Formula; Space group; Case; Method; Remark; Result
CdZn3TeSe3; Pm; -; HSE06; -; volume 26 Å^3/atom
CdZn5S5Se; P3m1; -; optB86b-vdW; -; formation enthalpy -0.8 eV atom⁻¹
ZnPbBi2; I-42d; -; r2SCAN+SOC; -; density of states N(E) averaged over approximately E_F ± 0.2 eV 0.193 states/eV per atom
Ti-In-Ga compound Ti6InGa; P-6m2; -; MACE-MPA-0 (machine-learned potential); without LO-TO splitting; highest optical phonon frequency at Γ 208 cm-1
Cs2HgGeSe4; I-42m; -2.4% uniaxial strain along [110]; GGA-PBEsol; -; static ε_r 10
titanium tungsten nitride (TiW2N3); Cm; -; GGA-PBEsol; -; formation enthalpy -1.0 eV atom⁻¹
Al2Co; P4/mmm; -; GGA-PBEsol; -; "v_t (polycrystal) 4.296 km s⁻¹; Θ_D (elastic) 581.5 K"
Cd4Cu4As3P; I4mm; -; r²SCAN; without LO-TO splitting; highest optical phonon frequency at Γ 282 cm-1